elementary step TiCl* → Ti* + Cl* on the Al-terminated (110) surface of γ-phase TiAl / r2SCAN+rVV10//rev-vdW-DF2 (remark: this method puts whole depositions too far uphill; the energy of spin polarization is rev-vdW-DF2's; the slab's lower magnetic state isn't used) / reaction energy relative to isolated adsorbed species, without coadsorbate interactions 1.01 eV
reaction Ru(EtCp)(dmpd)* → Ru(dmpd)* + (EtCp)* on Ru(10-15), dmpd: 2,4-dimethylpentadienyl / optB88-vdW//rev-vdW-DF2 (remark: this method puts whole depositions too far uphill) / reaction energy relative to isolated adsorbed species, without coadsorbate interactions -1.67 eV
transfer of the cyclic CCHCHCHCH ligand from adsorbed Ir(cyclo[CCHCHCHCH])(C2H4)2 to the Ir(111) surface, giving Ir(C2H4)2* and cyclo[CCHCHCHCH]* / rev-vdW-DF2 (remark: this method puts whole depositions too far uphill) / reaction energy relative to isolated adsorbed species, without coadsorbate interactions 0.58 eV
reaction EtCpH* → (EtCp)* + H* on Al/Ni-terminated NiAl(110), EtCpH: 1-ethylcyclopentadiene / RPBE//rev-vdW-DF2 (remark: not checked against measurements) / reaction energy relative to isolated adsorbed species, without coadsorbate interactions 0.10 eV
process Hf(NH2)Br(a) → Hf(HBr)(NH)(a) at the Hf/N-terminated HfN(100) surface / optB88-vdW//rev-vdW-DF2 (remark: this method puts whole depositions too far uphill; the program warned about an electronic state; a pose with a barely broken bond is lower) / reaction energy relative to isolated adsorbed species, without coadsorbate interactions 2.88 eV
the reaction Mo(C6H6)2* + O* → Mo(cyclo[CCHCHCHCHCH])(C6H6)* + OH* on Mo(321) / r2SCAN+rVV10//rev-vdW-DF2 (remark: this method puts whole depositions too far uphill) / reaction energy relative to isolated adsorbed species, without coadsorbate interactions -0.48 eV
clean (100) surface of TiN, reaction C2H3O2* → C2H3O* + O* at a full inhibitor layer of acetic acid (bound by AcOH → C2H3O2* + ½ H2; 5.6 per nm²), 1.78 nm² cell / optB88-vdW//r2SCAN+rVV10 (remark: r2SCAN+rVV10 missed its lab check on layers' densities and losses; the products may lie far above their lowest places) / reaction energy before product desorption 1.93 eV
the reaction N(CH3)2* + NH3* → HN(CH3)2* + NH2* on N-terminated ε-TaN(10-11) / optB88-vdW//rev-vdW-DF2 (remark: not checked against measurements) / reaction energy relative to isolated adsorbed species, without coadsorbate interactions -0.35 eV
cyclo[CH(SiI2)CHCHCHCH]* dissociation to (Cp)* and SiI2* over Si-terminated C49 TiSi2(021) (indexed with a < c < b) / rev-vdW-DF2 (remark: not checked against measurements; an adsorbate has partly split) / reaction energy relative to isolated adsorbed species, without coadsorbate interactions -0.18 eV
β-Si3N4(0001) slab capped with 6.0 OH/nm² and 6.0 NH/nm², etch step (*N)SiF3 + HF(g) + NH3(g) → *NH + NH3(g) + SiF4(g) (HF breaking the last Si-N back bond, with NH3 as the proton's relay; once the site has reacted with 2 HF), 1.50 nm² cell / rev-vdW-DF2//r2SCAN+rVV10 (remark: not checked against measurements; the surface is metastable, as it has a lower form) / ΔE (separated reactants → separated products) -0.58 eV / reaction energy ΔE at the most favourable site found (isolated reactants to isolated products) -0.70 eV / reaction energy before product desorption (relative to isolated reactants) -1.48 eV / desorption energy E_des of both gas-phase products 0.90 eV
otherwise clean Ge0.875Sn0.125(001)-(2×1) coherently strained to Ge (−1.9% strain), reaction Cl* + H* → HCl(g) (recombinative desorption) at the two atoms of one dimer (Ge-Cl and Ge-H), 2.56 nm² cell / HSE06-D3(BJ)//r2SCAN+rVV10 (remark: not checked against measurements; one random arrangement of the alloy) / energy of reaction to the separated products 1.83 eV / reaction energy with products still adsorbed 1.52 eV / product desorption energy 0.31 eV
reaction Ti(N(CH3)2)2Cl* + Al(CH3)2Cl2* → Ti(N(CH3)2)2(CH3)Cl* + Al(CH3)Cl2* on Al-terminated Al3Ti(110) / RPBE//rev-vdW-DF2 (remark: this method puts whole depositions too far uphill) / reaction energy relative to isolated adsorbed species, without coadsorbate interactions 0.32 eV
a-SiO2 with an OH site density of 4.1 sites/nm², reaction O-H* + Mo(cht)(CO)3 → O-Mo(CO)3(cht·H)* (Mo(cht)(CO)3 = tricarbonyl(cycloheptatriene)molybdenum), 1.45 nm² cell / r2SCAN+rVV10 (remark: not checked against measurements; one patch of a glass that a learned potential made; the slab has a lower form) / adsorbed-product state energy with respect to the isolated reactants -1.12 eV
reaction Ni(cyclo[CCHCHCHCH])(Cp)* → Ni(Cp)* + cyclo[CCHCHCHCH]* on Ni-terminated δ-Ni2Si(100) (axes b < a < c) / r2SCAN+rVV10//rev-vdW-DF2 (remark: this method puts whole depositions too far uphill) / reaction energy relative to isolated adsorbed species, without coadsorbate interactions 0.52 eV
*MoO(NH)Cl → *MoO(HCl)N on β-Mo2N(001) (Mo/N termination) / optB88-vdW//rev-vdW-DF2 (remark: this method puts whole depositions too far uphill) / reaction energy relative to isolated adsorbed species, without coadsorbate interactions 2.00 eV
H* + MoO2Cl2* → HCl* + MoO2Cl* on Si-terminated tetragonal MoSi2(112) / rev-vdW-DF2 (remark: this method puts whole depositions too far uphill; the surface itself rearranges) / reaction energy relative to isolated adsorbed species, without coadsorbate interactions 0.70 eV